{"compound": "monoclinic In2B2As3Sb", "space_group": "Cm", "system": "point defect V_{In}^{0} (next to 2 As and 2 Sb), 48-atom cell", "method": "HSE06", "density of states within about 0.4 eV of the Fermi level [states/eV per atom]": 0.042}
{"compound": "tetragonal Fe3Ga", "space_group": "I4/mmm", "method": "PBEsol", "density of states within about 0.4 eV of the Fermi level [states/eV per atom]": 0.992, "spin polarisation near the Fermi level [%]": -24.53, "shear modulus (Hill average) [GPa]": 73.43, "Young's modulus (Hill average) [GPa]": 196.7, "elastic constant C11 [GPa]": 366.5, "elastic constant C12 [GPa]": 58.61}
{"compound": "tetragonal Ti4SiBi2", "space_group": "I4/mcm", "system": "(1 0 1) surface plane, 11.1 Å film", "method": "HSE06", "calculated band gap [eV]": 0.00}
{"compound": "trigonal Zr6PtSb2", "space_group": "P31m", "method": "optB88-vdW", "density of states within about 0.4 eV of the Fermi level [states/eV per atom]": 0.772}
{"compound": "Ta2WAu", "space_group": "Ama2", "method": "HSE12", "calculated band gap [eV]": 0.00}
{"compound": "D022 NbPd3", "space_group": "I4/mmm", "system": "point defect Ta_{Nb}, 1 in 9", "method": "PBEsol", "substitution energy [eV]": -0.21}
{"compound": "orthorhombic Y2Te3", "space_group": "Fddd", "system": "(0 1 0) surface plane, 12.1 Å film", "method": "HSE06", "ionization potential [eV]": 5.49}
{"compound": "Ti6CuZn", "space_group": "P4/mmm", "system": "neutral Ti-on-Cu antisite, 32-atom cell, from the pure elements", "method": "r²SCAN", "formation energy [eV]": 0.40}
{"compound": "hexagonal Sc6IrAs2", "space_group": "P-62m", "system": "(10-10) surface plane, 12.6 Å film", "method": "r2SCAN+D3(BJ)-ATM+SOC", "remark": "doubtful: it includes the strain energy of another functional's geometry", "surface energy [J/m2]": 1.11}
{"compound": "Sr2Zn3O5", "system": "thin (010)-oriented layer, about 8 Å thick (on the ordered crystal's own axes)", "method": "HSE06", "ionization potential [eV]": 5.20}
{"compound": "LaAuSb", "space_group": "P63/mmc", "system": "Bi substituting for Sb, 1 in 12", "method": "LC-ωPBE", "remark": "doubtful", "calculated widest gap near the Fermi level [eV]": 2.694, "calculated gap between filled and empty levels [eV]": 2.694}
{"compound": "BaNi2Cu3", "space_group": "Cmcm", "system": "Mn substituting for Ni, 1 in 8", "method": "vdW-DF-cx", "density of states within about 0.4 eV of the Fermi level [states/eV per atom]": 0.707, "spin polarisation near the Fermi level [%]": -9.09, "net spin moment of the cell [μB]": 4.582, "largest spin moment on one atom [μB]": 3.515}
{"compound": "trigonal Ba3Sc2NbO9", "space_group": "P-3m1", "system": "point defect Nb_{Sc}^{0}, 30-atom cell, from the pure elements", "method": "BEEF-vdW", "remark": "doubtful: it includes the strain energy of another functional's geometry", "formation energy [eV]": -2.77}
{"compound": "monoclinic CoCu4Al5", "space_group": "C2/m", "system": "(0 1 0) surface plane, 4.0 Å film", "method": "r²SCAN", "work function [eV]": 4.61}
{"compound": "monoclinic Ba2HgAsSb", "space_group": "P21/m", "method": "vdW-DF3-opt1", "remark": "doubtful: it includes the strain energy of another functional's geometry", "formation energy [eV/atom]": -0.90}
{"compound": "tetragonal BeAg2SnS4", "space_group": "I-4", "system": "point defect Ge_{Sn}, 1 in 4", "method": "r²SCAN", "lattice constant a [Å]": 5.717, "lattice constant c [Å]": 10.20, "mean distance from the doped site to its 4 nearest neighbours [Å]": 2.246, "change in volume per atom [%]": -1.765}
{"compound": "cubic Laves phase YbIr2", "system": "point defect Sc_{Yb}, 1 in 8", "method": "MACE-MPA-0 (machine-learned potential)", "substitution energy [eV]": -0.30}
{"compound": "monoclinic Zr4GaGe7", "space_group": "C2", "system": "point defect Ti_{Zr} (next to 10 Ge), 1 in 16", "method": "HSE06", "density of states within about 0.4 eV of the Fermi level [states/eV per atom]": 0.196}
{"compound": "tetragonal ZrNi2Si2", "space_group": "I4/mmm", "system": "point defect Ag_{Ni}, 1 in 10", "method": "r²SCAN", "density of states within about 0.4 eV of the Fermi level [states/eV per atom]": 0.527}
{"compound": "tetragonal CsRbOsO4", "space_group": "I-4", "system": "(1 0 0) surface plane, 13.2 Å film", "method": "HSE06", "mean distance to the nearest neighbour [Å]": 2.068, "distance between the film's outermost nuclei [Å]": 11.91, "shortest distance between two atoms [Å]": 1.748}
{"compound": "hexagonal Ca3Pt2In3", "space_group": "P-62m", "system": "(10-10) surface plane, 12.7 Å film", "method": "r²SCAN", "surface energy [J/m2]": 0.91}
{"compound": "monoclinic FeCoPd2Ni5", "space_group": "Cm", "method": "rMS-RPBEl", "density of states within about 0.4 eV of the Fermi level [states/eV per atom]": 0.862, "spin polarisation near the Fermi level [%]": -63.48, "largest spin moment on one atom [μB]": 3.099}
{"compound": "rhombohedral CoPtF6", "space_group": "R-3", "system": "point defect Cr_{Co}, 1 in 4", "method": "r²SCAN", "substitution energy [eV]": -2.12}
{"compound": "Pt4Pd3", "space_group": "Immm", "method": "EAM (force field)", "lowest optical phonon at the zone centre (negative if imaginary) [cm⁻¹]": 49.02}